Simulation summary

crystal  space group  system  functional  remark  result  measured
Heusler Pd2HfSn  -  -  r²SCAN  -  net magnetization 0.00 μB/atom  -
calcite-type VBO3  R-3c  -  r2SCAN+U+rVV10  -  4-phonon to total scattering rate ratio τ_4ph⁻¹/τ_tot⁻¹ for heat-carrying modes (phonon BTE, r2SCAN+U, 300 K) 3.2 %; thermal-conductivity-weighted median phonon mean free path Λ50 at room temperature (Boltzmann transport, r2SCAN with Hubbard U) 47.4 nm; κL(50 nm grains)/κL(bulk) at room temperature in r2SCAN+U+vdW 49.9 %  -
K3Cu3P2  R-3m  -  r2SCAN+rVV10  -  D_calc 3.40 g/cc; ΔE vs. competing phases -40 meV atom⁻¹; atomisation energy per atom 3.18 eV per atom  -
Ag3Au5  Cmmm  (001) surface  r²SCAN  -  surface formation energy 1.04 J/m2  -
zinc-blende CdSe  -  -  HSE  -  calculated Eg (direct) 1.52 eV  band gap = 1.7 eV (zincblende, 300 K)
KBaGa  P-3m1, no. 164  -  GGA-PBEsol  -  net magnetization 0.00 μB/atom  -
ordered Mg0.5Zn0.5O  Pna21, no. 33  -  an independent-particle absorption spectrum (r2SCAN, shifted to HSE06's gap)  -  calculated absorption onset offset E_onset − Eg 0.02 eV; Δn(589 nm) 0.012; real part of the complex refractive index at 589 nm 1.80  -
Nb3Te2  I4/mmm, no. 139  -  vdW-DF-cx  -  D_calc 8.08 g/cc; ΔE vs. competing phases -2 meV atom⁻¹; density of states at the Fermi level 0.52 per eV per atom  -
PbTiS2  R-3m  (01-12) surface  r²SCAN  -  workfunction 4.58 eV  -
BiNbO4  Pnna, no. 52  -  HSE06+D3  -  net magnetization 0.00 μB/atom  -
Dy2ZrS5  Pnma, no. 62  -  HSE  4f levels left out  calculated Eg (direct) 2.01 eV; calculated Eg (with SOC) 1.98 eV  -
(0 0 1)-oriented In2PbSe surface  I-42d, no. 122  -  r2SCAN+rVV10  -  surface formation energy 0.40 J/m2  -
CuNbO3  C2/m  -  r2SCAN+U  -  D_calc 4.94 g/cc; ΔE vs. competing phases 23 meV atom⁻¹  -
(0 0 1)-oriented Pb3TiO5 surface  P21, no. 4  -  r²SCAN  -  surface formation energy 0.38 J/m2  -
CaGe4O9  P321, no. 150  -  r²SCAN  -  energy of the next band above the CBM at the same k-point, relative to the CBM 1.97 eV; minimum splitting between the top two valence bands near the VBM 0.00 eV; smallest principal effective mass of holes 6.55 m_0; largest principal effective mass of holes 19.48 m_0; energy separation between the VBM and the opposite-spin valence band edge 0.00 eV; splitting between the top two valence bands at the VBM 0.13 eV  -
Nb2CuSi2  P4/mbm  -  r²SCAN  -  net magnetization 0.00 μB/atom  -